Computed values

Crystal; Symmetry; Method; Result
Sr2Hf7O16; R-3; r2SCAN meta-GGA; "basal-plane hole effective mass 2.8 m₀; c-axis hole effective mass 28 m₀"
F6GeHg; R-3; r2SCAN meta-GGA; "basal-plane hole effective mass 5.3 m₀; c-axis hole effective mass 6.4 m₀"
Br3CdClCs2; Immm; r²SCAN+rVV10; "effective hole mass parallel to b 0.88 m₀; c-axis hole effective mass 14 m₀; hole effective mass along the a axis 44 m₀"
Cr3Mn3O16Ti2; P1; r²SCAN+U; "effective mass of holes in a direction inclined at 19° to [1−10] 3.6 m₀; effective mass of holes in a direction inclined at 8° to [011] 10 m₀; effective mass of holes in a direction inclined at 21° to [11−1] 16 m₀"